compound & space group & system & theory & remark & surface energy referenced to the bulk and molecular H$_{2}$ [J m⁻²] \\
\hline
Si & - & (110) surface plane, 9.7 Å film, hydrogen-capped & DFT (r2SCAN) & doubtful: it includes the strain energy of another functional's geometry & 0.147 \\
2H-SiC & - & (10-10) surface plane, 10.7 Å film, hydrogen-capped & DFT (PBEsol) & - & -0.014 \\
R8 Ge & R-3 & (11-20) surface, 16.0 Å film, hydrogen-capped & DFT (PBE) & doubtful: it includes the strain energy of another functional's geometry & 0.531 \\
ordered Si$_{0.5}$Ge$_{0.5}$ & C2/c & (001) surface plane, 8.3 Å film, hydrogen-capped & DFT (PBEsol) & - & 0.531 \\